DFT results

[DFT-r2SCAN] KY2CuTe4 (space group Cmcm): magnetic moment per atom = 0.00 Bohr magnetons per atom
[DFT-r2SCAN] Ba6Sr4O (space group P-4): magnetic moment per atom = 0.00 Bohr magnetons per atom
[DFT-PBE] ThOS (space group P4/nmm): magnetic moment per atom = 0.00 Bohr magnetons per atom
[DFT-r2SCAN] Mn₂RuO₆ (manganese ruthenium oxide) (space group #136): magnetic moment per atom = 0.44 Bohr magnetons per atom